DFT results

Q: What does r²SCAN+rVV10 give for one Mo atom adsorbed on two Pd monolayers grown pseudomorphically on W(110) (remark: the adatom is metastable, as it's lower once it enters or rearranges the surface; the added element's arrangement is assumed)?
A: The ΔE<sub>ex</sub> (exchange with a surface atom) is -0.533 eV.

Task: estimate the r²SCAN+rVV10 result for a single Ru adatom on one layer of pseudomorphic Zn on Cu(100) (remark: a lower site may have been missed; the adatom is metastable, as it's lower once it enters or rearranges the surface; the adatom is partly embedded, or the surface buckles under it; functionals disagree on its spin; the added element's arrangement is assumed).
Answer: ΔE<sub>ex</sub> (exchange with a surface atom) -1.439 eV

Q: What does DFT-PBEsol give for a single Al adatom on Pd(100)?
A: The ΔE<sub>ex</sub> (exchange with a surface atom) is -0.139 eV.

Q: What does RPBE give for one adsorbed Ge atom on an Ni(100) substrate?
A: The ΔE<sub>ex</sub> (exchange with a surface atom) is 0.524 eV.

Task: estimate the r²SCAN+rVV10 result for one adsorbed Au atom on an Zn(0001) substrate.
Answer: ΔE<sub>ex</sub> (exchange with a surface atom) -0.520 eV

Q: What does r²SCAN+rVV10 give for a lone Al adatom on an Ga-doped Al(111) surface (1/4 of top-layer sites substituted) (remark: the added element's arrangement is assumed)?
A: The ΔE<sub>ex</sub> (exchange with a surface atom) is -0.483 eV.

Task: estimate the DFT-PBEsol result for one Mo atom adsorbed on two Ti monolayers grown pseudomorphically on Ta(110) (remark: the added element's arrangement is assumed).
Answer: ΔE<sub>ex</sub> (exchange with a surface atom) -0.957 eV

Task: estimate the r²SCAN+rVV10 result for one adsorbed Pd atom on an Ir(100) substrate.
Answer: ΔE<sub>ex</sub> (exchange with a surface atom) 0.984 eV